| compound | symmetry | case | method | remark | initial-state B 1s binding-energy shift from the perfect crystal (one atom 1.9 Å from the defect's centre) [eV] | initial-state B 1s binding-energy shift from the perfect crystal (one atom 2.1 Å from the defect's centre) [eV] | initial-state B 1s binding-energy shift from the perfect crystal (one atom 2.3 Å from the defect's centre) [eV] | initial-state B 1s binding-energy shift from the perfect crystal (one atom 2.4 Å from the defect's centre) [eV] | initial-state B 1s binding-energy shift from the perfect crystal (mean over 2 atoms 3.6 Å from the defect's centre) [eV] | initial-state B 1s binding-energy shift from the perfect crystal (one atom 3.8 Å from the defect's centre) [eV] |
|---|---|---|---|---|---|---|---|---|---|---|
| cubic BAs | F-43m | Si(As)–H(i) center, q = 0 | r2SCAN meta-GGA | such values missed their lab check, which had only other elements; one k-point can split like atoms by about 0.3 eV | 0.07 | -0.61 | -0.60 | -0.59 | 0.06 | 0.06 |